* AgBaIrH$_6$ (F$\bar{4}$3m, no. 216), lattice fixed to that of NaBaIrH$_6$: HSE06 calculated min. direct gap 4.540 eV
* GaAl$_2$BN$_4$ (I$\bar{4}$2m, no. 121), -2% biaxial strain parallel to (001): r2SCANh calculated min. direct gap 4.502 eV